Calculated properties

With r²SCAN, we obtain for CoHf3N (Cmcm, no. 63) a μ_0M_s of 0.11 T and a spin polarization at the Fermi level of 8 %.
Calculations on Tl6IBr5 (C2/m, no. 12) with r2SCAN+rVV10 yield an occupation n_6s per Tl atom of 2.0, a centroid of the occupied Tl 6s PDOS (E_VBM = 0) of -4.01 eV, an occupation n_6p per Tl atom of 0.8, an occupation n_5p per I atom of 5.2, a centroid of the occupied I 5p PDOS (E_VBM = 0) of -1.63 eV and an occupation n_4p per Br atom of 5.4.
Calculations on Ni3Ir2Zn2 (C2/m) with r²SCAN yield a K0 of 202 GPa.
With r²SCAN, we obtain for Y4Rh3Cu (P4/mmm) (remark: metallic, and in good metals electrons carry most of the heat) a ratio of bulk modulus to shear modulus of 3.11, a longitudinal speed of sound of 4.45 km/s, a shear wave velocity of 2.11 km/s, an average sound velocity of 2.37 km/s, a Debye temperature of 260 K and a κph,min of 0.65 W/m-K.